Simulation summary

At the DFT (r2SCAN) level, Si1 W1 in P-6m2, No. 187 shows a width of the hyperbolic range of photon energy of 0.00 eV, a chroma C* of 3, a lightness L* of 67, a redness a* of 3, a yellowness b* of 0.0 and a least plasma energy over polarisations of 3.58 eV.

At the r²SCAN+rVV10 level, Bi2 Nb3 Te5 in R3m, No. 160 shows a formation energy of -0.42 eV/atom.